We ran HSE06 ΔSCF on a Si atom (bonded to 1 O at 1.64 Å and 3 N at 1.71 to 1.77 Å; 3.1 Å from the defect's centre; 1.7 Å into the amorphous Si3N4 from the interface) at an N dangling bond (backed by two Si) with Se in place of the N (charge +1; spin moment 1 μB; 4.2 Å into the amorphous Si3N4 from the interface) in a stack of SiO2-covered Si3N4 (remark: atoms' shifts narrowly missed their lab check; one small model of the interface; the mean of any spin-split line; the frozen core made Si's shifts 12% too large in test molecules) and found that its Si 2p binding energy shift with respect to the same atom without the defect is 0.53 eV.
We ran HSE06 ΔSCF on a Si atom (bonded to 4 O at 1.60 to 1.75 Å; 2.7 Å from the defect's centre; 2.7 Å into the amorphous SiO2 from the interface) at an O vacancy (charge +2; 4.3 Å into the amorphous SiO2 from the interface) in a stack of SiO2/GaN(1-100) interface (remark: atoms' shifts narrowly missed their lab check; one small model of the interface; the frozen core made Si's shifts 12% too large in test molecules) and found that its core-level shift (CLS) of Si 2p from its mean binding energy inside the pristine (defect-free) amorphous SiO2 is 1.58 eV.
When Sc on Si's site next to Si on C's site in 4H-SiC (space group P63mc) (4H polytype, charge +1, on the Si site with 4 C at 1.88 to 1.89 Å and the C site with 4 Si at 1.88 to 1.90 Å, atom: Si with 2 C at 2.02 to 2.46 Å, 3 Si at 2.10 to 2.22 Å and 1 Sc at 2.58 Å, part of the defect) is calculated with PBEsol ΔSCF on r2SCAN geometries (remark: such values missed their lab check; the frozen core may make Si's shifts 10 to 20% too large), the Si 2p binding energy minus its site-averaged value in the defect-free lattice is -0.35 eV.
We ran HSE06 ΔSCF on a Si atom (bonded to 4 O at 1.60 to 1.75 Å; 2.5 Å from the defect's centre; 4.6 Å into the amorphous SiO2 from the interface at the Si face (0001) of 4H-SiC) at an O vacancy (charge +2; 5.4 Å into the amorphous SiO2 from the interface at the C face (000-1) of 4H-SiC) in a stack of 4H-SiC with a nitrided SiO2 dielectric on its polar faces (remark: atoms' shifts narrowly missed their lab check; one small model of the interface; not converged with the cell's size; the frozen core made Si's shifts 12% too large in test molecules; includes this model's interface dipole) and found that its ΔEB(Si 2p) relative to the mean EB inside the 4H-SiC without the defect is 4.36 eV.
When a Si atom (bonded to 3 O at 1.61 to 1.67 Å and 1 Si at 2.47 Å; 1.3 Å from the defect's centre; 5.0 Å into the amorphous SiO2 from the interface) at an O vacancy (charge 0; 4.9 Å into the amorphous SiO2 from the interface) in a stack of monoclinic HfO2(001) on amorphous SiO2 is calculated with PBEsol ΔSCF on HSE06 geometries (remark: atoms' shifts narrowly missed their lab check; one small model of the interface; the frozen core made Si's shifts 12% too large in test molecules), the Si 2p binding energy shift with respect to the same atom without the defect is -0.48 eV, the initial-state component of the Si 2p CLS vs. the same atom in the defect-free cell is 0.02 eV and the screening part of the defect-induced Si 2p core-level shift (same atom, with vs. without the defect) is -0.50 eV.
When a Si atom (bonded to 1 O at 1.72 Å, 1 H at 1.73 Å and 3 Si at 2.32 to 2.36 Å; bonded to the added H; 1.2 Å into the Si from the interface) at interstitial H (charge -1; 2.6 Å into the Si from the interface) in a stack of SiO2 on Si(110) is calculated with r2SCAN ΔSCF on HSE06 geometries (remark: atoms' shifts narrowly missed their lab check; one small model of the interface; the frozen core made Si's shifts 12% too large in test molecules), the Si 2p binding energy shift with respect to the same atom without the defect is -1.06 eV.